First-principles data

Within r²SCAN + T-matrix and Boltzmann transport, a Fe<sub>Si</sub> center in 4H-SiC in P6<sub>3</sub>mc (4H, Si(h) site, charge state +2, 2 unpaired electrons, free-carrier scattering neglected, defect concentration 1×10²⁰ cm⁻³, directionally averaged) (remark: this method missed its lab check on dopants that give free carriers; the defect's scattering is probably a little low; leaves out scattering by the defect's spin or reorientation) is found to have a phononic thermal conductivity k<sub>ph</sub> at 200 K of 415 W/(m K), a phononic thermal conductivity k<sub>ph</sub> at 400 K of 162 W/(m K) and a phononic thermal conductivity k<sub>ph</sub> at 600 K of 106 W/(m K). Within PBEsol (partly with r²SCAN force constants) + T-matrix and Boltzmann transport, a Ti<sub>Al</sub> center in zinc-blende AlSb (q = -1, S = 2/2, without phonon–carrier scattering, n<sub>def</sub> = 1×10²⁰ cm⁻³) (remark: the same calculation in r2SCAN missed its lab check on dopants that give free carriers; the defect's scattering is probably a little low; leaves out scattering by the defect's spin or reorientation) is found to have a phononic thermal conductivity k<sub>ph</sub> at 200 K of 30.6 W/(m K), a phononic thermal conductivity k<sub>ph</sub> at 400 K of 16.9 W/(m K) and a phononic thermal conductivity k<sub>ph</sub> at 600 K of 11.6 W/(m K). Within r²SCAN + T-matrix and Boltzmann transport, a Sc<sub>Al</sub> center in alpha-Al<sub>2</sub>O<sub>3</sub> in R-3c (charge state -1, 1 unpaired electron, free-carrier scattering neglected, defect concentration 1×10²⁰ cm⁻³, directionally averaged) (remark: this method missed its lab check on dopants that give free carriers; the defect's scattering is probably a little low; leaves out scattering by the defect's spin or reorientation) is found to have a phononic thermal conductivity k<sub>ph</sub> at 200 K of 59.0 W/(m K), a phononic thermal conductivity k<sub>ph</sub> at 400 K of 23.9 W/(m K) and a phononic thermal conductivity k<sub>ph</sub> at 600 K of 15.8 W/(m K). Within PBEsol (partly with r²SCAN force constants) + T-matrix and Boltzmann transport, interstitial Zn in zinc-blende AlP in F-43m (charge +2, no free-carrier scattering, 1e20 defects/cm³) (remark: the same calculation in r2SCAN missed its lab check on dopants that give free carriers; the defect's scattering is probably a little low) is found to have a phononic thermal conductivity k<sub>ph</sub> at 200 K of 54.6 W/(m K), a phononic thermal conductivity k<sub>ph</sub> at 400 K of 30.1 W/(m K) and a phononic thermal conductivity k<sub>ph</sub> at 600 K of 21.4 W/(m K). Within PBEsol (partly with r²SCAN force constants) + T-matrix and Boltzmann transport, a Ni<sub>Al</sub> center in cubic AlAs (charge state 0, 3 unpaired spins, defect concentration 1e20 cm⁻³) (remark: the same calculation in r2SCAN missed its lab check; leaves out scattering by the defect's spin or reorientation) is found to have a phononic thermal conductivity k<sub>ph</sub> at 200 K of 68.5 W/(m K), a phononic thermal conductivity k<sub>ph</sub> at 400 K of 35.2 W/(m K) and a phononic thermal conductivity k<sub>ph</sub> at 600 K of 23.0 W/(m K). Interstitial H in zinc-blende GaSb in F-43m (charge -1, no free-carrier scattering, 1e20 defects/cm³) was studied in PBEsol (partly with r²SCAN force constants) + T-matrix and Boltzmann transport (remark: the same calculation in r2SCAN missed its lab check on dopants that give free carriers; the defect's scattering is probably a little low; from a small supercell, whose images affect the defect strongly; the host's gap nearly or wholly closes in this functional), where its phononic thermal conductivity k<sub>ph</sub> at 200 K equals 20.5 W/(m K), its phononic thermal conductivity k<sub>ph</sub> at 400 K equals 11.7 W/(m K) and its phononic thermal conductivity k<sub>ph</sub> at 600 K equals 8.11 W/(m K). Within r²SCAN + T-matrix and Boltzmann transport, a Ga<sub>Zn</sub> center in zinc-blende ZnTe (defects of charge +1 at 1 × 10²⁰ cm⁻³, no scattering by free electrons or holes) (remark: this method missed its lab check on dopants that give free carriers; the defect's scattering is probably a little low) is found to have a phononic thermal conductivity k<sub>ph</sub> at 200 K of 26.9 W/(m K), a phononic thermal conductivity k<sub>ph</sub> at 400 K of 12.2 W/(m K) and a phononic thermal conductivity k<sub>ph</sub> at 600 K of 7.43 W/(m K). Gd on Ga's site in ZnInGaO4 in R3m (ordered model, neutral, 1e20 defects/cm³, averaged over directions) was studied in r²SCAN + T-matrix and Boltzmann transport (remark: this method missed its lab check; the real, disordered material conducts heat much less well), where its phononic thermal conductivity k<sub>ph</sub> at 200 K equals 30.6 W/(m K), its phononic thermal conductivity k<sub>ph</sub> at 400 K equals 14.1 W/(m K) and its phononic thermal conductivity k<sub>ph</sub> at 600 K equals 9.20 W/(m K).